Task: estimate the DFT (r2SCAN) result for orthorhombic AsNbRu (Pnma, No. 62) (spin polarization neglected).
Answer: ρ_calc 9.72 g/cm3, E_coh 5.76 eV/atom and density of states at the Fermi level 0.24 per eV per atom